Crystal	Case	Functional	Remark	Result
Si(100)-(2×1), with one NH2 and one H on each dimer, and every NH2 on the same side of the row	recoil ejection of H from the surface, individual trajectory of hydrogen recoiling perpendicularly outward from the very top of the slab, initial kinetic energy 5.447 eV, 1 H–N bond to the surface, 0 K, 1.18 nm² cell	r2SCAN molecular dynamics	-	maximum restoring force on the H atom 5.02 eV/Å; hydrogen height increase Δh at peak force 0.62 Å; exit angle relative to the surface normal as the hydrogen breaks free 47 deg; lateral KE of the ejected H as it comes clear 0.35 eV; slab kinetic energy as the H atom clears the surface 0.18 eV; maximum slab-atom displacement d_max as the H clears the surface 0.32 Å
Sc-substituted polar orthorhombic Hf0.75Zr0.25O2 with Sc on 6.25% of cation sites and 1.56% of the O sites vacant to compensate it	σ = 0, Hf23Zr7Sc2O63 SQS (one configuration), monodomain, direction 1 = longest axis, direction 3 = +P defined from the fluorite structure	PBEsol	not checked against measurements	piezoelectric coefficient e33 -1.22 C/m2; piezoelectric coefficient e31 -1.31 C/m2; piezoelectric coefficient e32 -1.37 C/m2; piezoelectric coefficient e15 -0.20 C/m2; piezoelectric coefficient e24 0.68 C/m2
SiO2 on the polar planes of SiC (4H polytype, model 4)	added N atom (bonded to 3 C at 1.56 to 1.57 Å; 0.9 Å into the 4H-SiC from the interface at the Si face (0001) of 4H-SiC) at a C dangling bond (backed by three C, a C on a Si site of the top layer) with N in place of the C (charge 0; 0.9 Å into the 4H-SiC from the interface at the Si face (0001) of 4H-SiC) in a stack	PBEsol ΔSCF on HSE06 geometries	atoms' shifts narrowly missed their lab check; one small model of the interface	EB(N 1s) relative to E_VBM(4H-SiC), calibrated to one measured peak 398.31 eV
Σ5 (310)[001] STGB in fcc Au	-	r2SCAN	-	largest interstitial site radius, taken to the nearest atomic centre rather than the atom's surface 2.22 Å
TaCl4 on the Si-terminated (10-12) surface of TaSi2	-	r2SCAN+rVV10//rev-vdW-DF2	the same calculation in rev-vdW-DF2 missed its lab check on binding energies; some starts fell apart, so it may be short-lived	Gibbs free energy change on adsorption (harmonic) at 200 °C and 10 Pa -1.05 eV; Gibbs free energy change on adsorption (harmonic) at 300 °C and 10 Pa -0.76 eV; Gibbs free energy change on adsorption (harmonic) at 400 °C and 10 Pa -0.47 eV
dried amorphous SiO2, with strained, exposed Si and 1.4 free OH per nm²	N atom (in C3H8N; bonded to 2 C, and to Si of the surface) of reacted Zr(NEtMe)4 (split into C9H24N3Zr (on O and Si) and C3H8N (on Si)), coverage 0.69 per nm²	r2SCAN+rVV10	one small patch, and a learned potential made the glass; the surface is metastable, as it has a lower form; other products may be lower	d(N–C) 1.46 Å; adsorbate–substrate bond distance d(N–Si) 1.70 Å; height relative to the topmost heavy atom of the surface before adsorption -0.2 Å
non-crystalline In–Ga–Zn oxide with [In]:[Ga]:[Zn] = 1:4:1	O atom (neighbours Ga at 1.93 Å (which has 5 O), Ga at 1.97 Å (4 O), Ga at 1.97 Å (5 O), Zn at 2.09 Å (4 O); 3.61 Å from the defect) at an O vacancy holding one H (charge 0; as H on metal; the missing O was bonded to 1 In, 2 Ga and 1 Zn; nearest metals Ga at 1.8 Å, Zn at 2.1 Å, In at 2.3 Å, Ga at 2.5 Å and Ga at 3.5 Å)	LAK on r2SCAN geometries	a learned potential made the glass; it may ionize in a larger cell; this form is never the stable one in HSE06	s contribution to the local spin moment in the PAW sphere 0.010 electrons; p-projected spin density integrated over the atomic PAW sphere 0.047 electrons
the gas-phase dissociative ionization e⁻ + InMe(CF3) → In(CF3) + CH3⁺ + 2 e⁻	-	PBE0-D3(BJ)//ωB97X-D3(BJ)	not checked against measurements	minimum energy thermochemically required for the reaction at 0 K 10.98 eV